Compound & Case & Functional & Remark & Result \\
\hline
C_Ni in NiAl(100) (Al-terminated, site depth 4.3 Å) & C relaxes off the site & RPBE on rescaled rev-vdW-DF2 geometries & the same calculation in rev-vdW-DF2 missed its lab check on pure metals; the clean slab may be magnetic; run without spin, though it may be magnetic & substitution energy (C taken from gaseous CH4 minus 2 H2, Ni returned to ferromagnetic solid Ni) 4.87 eV \\
Nb in place of one Si atom 6.1 Å below the Si-terminated CoSi2(111) surface & - & RPBE on rescaled rev-vdW-DF2 geometries & the same calculation in rev-vdW-DF2 missed its lab check on pure metals; the thin clean slab is slightly more stable with its upper planes slid & substitution energy (Nb taken from solid Nb, Si returned to solid Si) 0.42 eV \\
Cu_Ta in TaSi2(10-12) (Si-terminated, site depth 4.2 Å) & - & rev-vdW-DF2 & this method missed its lab check on pure metals & substitution energy (Cu taken from solid Cu, Ta returned to solid Ta) 3.32 eV \\
one Si atom filling a monovacancy 3.6 Å beneath the Cu(100) surface & - & r2SCAN+rVV10 on rescaled rev-vdW-DF2 geometries & the same calculation in rev-vdW-DF2 missed its lab check on pure metals & substitution energy (Si taken from solid Si, Cu returned to solid Cu) -0.32 eV; segregation energy (from the like site 5.4 Å deep, negative if this site is favored) 0.02 eV \\
Si in place of one Al atom in the top plane of the Al(111) surface & - & rev-vdW-DF2 & this method missed its lab check on pure metals & substitution energy (Si taken from solid Si, Al returned to solid Al) 0.39 eV; segregation energy (from the like site 4.7 Å deep, negative if this site is favored) -0.07 eV \\
single O_Si defect 1.5 Å beneath the Si-terminated IrSi(011) surface & axes b < a < c, O relaxes off the site & BEEF-vdW on rescaled rev-vdW-DF2 geometries & the same calculation in rev-vdW-DF2 missed its lab check on pure metals; metastable, as the impurity lies lower away from the site & substitution energy (O taken from gaseous H2O minus H2, Si returned to solid Si) 3.37 eV; segregation energy (from the like site 4.5 Å deep, negative if this site is favored) -1.40 eV \\
W on Ti's site in amorphous Ti35Al15N50 & mean over sites & PBEsol on r2SCAN geometries & not checked against measurements; a learned potential made the glass & substitution energy (against bulk W and bulk Ti) 2.63 eV \\
one Ga atom filling a monovacancy 0.7 Å beneath the Mo(111) surface & - & rev-vdW-DF2 & this method missed its lab check on pure metals & substitution energy (Ga taken from gaseous GaH3 minus 3/2 H2, Mo returned to solid Mo) -2.26 eV; segregation energy (from the like site 5.2 Å deep, negative if this site is favored) -1.11 eV \\
Al in place of one Si atom 5.1 Å below the Si-terminated C49-TiSi2(021) surface & axes a < c < b & RPBE on rescaled rev-vdW-DF2 geometries & the same calculation in rev-vdW-DF2 missed its lab check on pure metals; the real surface would probably be partly covered by its own adatoms & substitution energy (Al taken from solid Al, Si returned to solid Si) 0.14 eV \\
Ti substituting for one Co atom at a depth of 0.2 Å in Al/Co-terminated CoAl(110) & - & r2SCAN+rVV10 on rescaled rev-vdW-DF2 geometries & the same calculation in rev-vdW-DF2 missed its lab check on pure metals; the slab may have a lower magnetic state & substitution energy (Ti taken from solid Ti, Co returned to ferromagnetic solid Co) 0.35 eV; segregation energy (from the like site 4.1 Å deep, negative if this site is favored) -1.46 eV \\
Cu substituting for one Si atom at a depth of 0.6 Å in Co/Si-terminated CoSi(100) & - & RPBE on rescaled rev-vdW-DF2 geometries & the same calculation in rev-vdW-DF2 missed its lab check on pure metals; the clean slab may be magnetic & substitution energy (Cu taken from solid Cu, Si returned to solid Si) 1.51 eV \\
P substituting for one Mo atom at a depth of 2.4 Å in Si-terminated hexagonal MoSi2(10-11) & P relaxes off the site & RPBE on rescaled rev-vdW-DF2 geometries & the same calculation in rev-vdW-DF2 missed its lab check on pure metals; metastable, as a structure with a displaced host atom lies lower & substitution energy (P taken from gaseous PH3 minus 3/2 H2, Mo returned to solid Mo) 3.07 eV; segregation energy (from the like site 4.6 Å deep, negative if this site is favored) -1.29 eV \\